Calculated properties

Within r²SCAN molecular dynamics, the recoil ejection of O from the surface of initially bare cubic TaN(100), then modified (added O: 5.2 per nm²) (PKA: outermost O with 2 O–Ta bonds to the surface, E_PKA = 8.864 eV, direction: outward normal, cell: 0.77 nm², temperature: 0 K, one trajectory) is found to have a force pulling the O back (at 5.39 fs) of 5.39 eV/Å, a force pulling the O back (at 11.87 fs) of 5.07 eV/Å, a force pulling the O back (at 20.43 fs) of 2.16 eV/Å, a force pulling the O back (at 29.12 fs) of 1.55 eV/Å, a force pulling the O back (at 41.64 fs) of 0.82 eV/Å and a force pulling the O back (at 58.81 fs) of 0.32 eV/Å.
The recoil ejection of O from the surface of pristine rutile TiO2(110) (single recoil event of 11.02 eV, O knocked outward at 0° to the surface normal, starting 1.11 Å below the highest atom, 3 O-Ti bonds to the substrate, 1.15 nm² supercell at 0 K) was studied in r²SCAN molecular dynamics, where its force pulling the O back (at 59.42 fs) equals 0.28 eV/Å.